rhombohedral Hf2CAs (R3m) / DFT-r2SCAN / average Bader charge of Hf 1.82 e / average Bader charge of C -2.21 e / average Bader charge of As -1.44 e
AuIrTe4 (P2/m) / r²SCAN+rVV10 / average Bader charge of Au -0.28 e / average Bader charge of Ir -0.36 e / average Bader charge of Te 0.16 e
tetragonal Zn2Pd5MgCa2 (P4/mbm) / DFT-r2SCAN / average Bader charge of Ca 1.39 e / average Bader charge of Mg 1.54 e / average Bader charge of Pd -0.93 e / average Bader charge of Zn 0.17 e
monoclinic C5H9Cl2O3V (C2/c) / r²SCAN+rVV10 / average Bader charge of V 2.14 e / average Bader charge of H 0.05 e / average Bader charge of C 0.27 e / average Bader charge of O -0.94 e / average Bader charge of Cl -0.55 e
triclinic C8H10CuN4O6 (P-1) / r²SCAN+rVV10 / average Bader charge of Cu 1.21 e / average Bader charge of C 0.92 e / average Bader charge of O -1.24 e / average Bader charge of N -1.31 e / average Bader charge of H 0.41 e
orthorhombic Pb6WO12B2 (Cmcm) / r²SCAN+rVV10 / average Bader charge of Pb 1.38 e / average Bader charge of W 2.89 e / average Bader charge of B 2.40 e / average Bader charge of O -1.33 e
rhombohedral Mo6ScS8 (R-3) / DFT-r2SCAN / average Bader charge of Sc 1.87 e / average Bader charge of Mo 0.98 e / average Bader charge of S -0.97 e
triclinic C6H12O12·2H2O (P-1) / r²SCAN+rVV10 / average Bader charge of C 1.10 e / average Bader charge of H 0.64 e / average Bader charge of O -1.20 e
orthorhombic Bi2PbBaK2 (Pmc21) / r²SCAN+rVV10 / average Bader charge of K 0.73 e / average Bader charge of Ba 1.25 e / average Bader charge of Pb -0.08 e / average Bader charge of Bi -1.31 e
Na2Cu(AsO4)(CO3) (P21/m) / DFT-r2SCAN / average Bader charge of Na 0.90 e / average Bader charge of Cu 1.46 e / average Bader charge of C 2.40 e / average Bader charge of As 2.82 e / average Bader charge of O -1.21 e
orthorhombic Fe4OF7 (Cmc21) / r²SCAN+U / average Bader charge of Fe 1.70 e / average Bader charge of O -1.24 e / average Bader charge of F -0.80 e
tetragonal GaNi15Sb4 (P4/mmm) / DFT-r2SCAN / average Bader charge of Ni -0.12 e / average Bader charge of Ga 0.43 e / average Bader charge of Sb 0.33 e